single Sn adatom on Cl-terminated Si(111) (one Cl per surface Si atom) by r²SCAN+rVV10 (remark: this method missed its lab check on metal adatoms; one such structure, met by chance) => adsorption energy from the free atom, once it has entered or rearranged the surface -1.248 eV
single Al adatom at an A-type step on Al(111) with Bi in every other edge site by r²SCAN+rVV10 (remark: this method missed its lab check on metal adatoms; the added element's arrangement is assumed; one such structure, met by chance) => adsorption energy from the free atom, once it has entered or rearranged the surface -4.121 eV
Re/Cu(110) (single adatom) by r²SCAN+rVV10 (remark: this method missed its lab check on metal adatoms; functionals disagree on its spin; one such structure, met by chance) => adsorption energy from the free atom, once it has entered or rearranged the surface -4.739 eV
a single N adatom on monolayer MoSe2 by r²SCAN+rVV10 (remark: not checked against measurements; one such structure, met by chance) => adsorption energy from the free atom, once it has entered or rearranged the surface -2.747 eV
lone Hf adatom on the bare (010) face of NiSi (space group No. 62 in the Pnma setting, b shortest) by r²SCAN+rVV10 (remark: this method missed its lab check on metal adatoms; a lower site may have been missed; the thin slab distorts; the surface is metastable, as it has a lower form; one such structure, met by chance) => adsorption energy from the free atom, once it has entered or rearranged the surface -7.601 eV
C/Ag(110) (single adatom) by r²SCAN+rVV10 (remark: not checked against measurements; one such structure, met by chance) => adsorption energy from the free atom, once it has entered or rearranged the surface -3.694 eV
Ta_1 on monolayer WSe₂ by r²SCAN+rVV10 (remark: this method missed its lab check on metal adatoms; one such structure, met by chance) => adsorption energy from the free atom, once it has entered or rearranged the surface -5.032 eV
Co/Zn(0001) (single adatom) by r²SCAN+rVV10 (remark: this method missed its lab check on metal adatoms; functionals disagree on its spin; one such structure, met by chance) => adsorption energy from the free atom, once it has entered or rearranged the surface -2.938 eV
single Ga atom adsorbed on the pristine β-Si₃N₄(0001) surface by r²SCAN+rVV10 (remark: this method missed its lab check on metal adatoms; the surface is metastable, as it has a lower form; one such structure, met by chance) => adsorption energy from the free atom, once it has entered or rearranged the surface -3.508 eV
a single Nb adatom at a B step (with a triangular microfacet) of Rh(111) by GGA-PBEsol (remark: the same calculation in r2SCAN+rVV10 missed its lab check on metal adatoms; one such structure, met by chance) => adsorption energy from the free atom, once it has entered or rearranged the surface -8.637 eV
adsorbed Ta monomer on compressively strained Au(111) (1.5%, biaxial) by r²SCAN+rVV10 (remark: this method missed its lab check on metal adatoms; one such structure, met by chance) => adsorption energy from the free atom, once it has entered or rearranged the surface -6.756 eV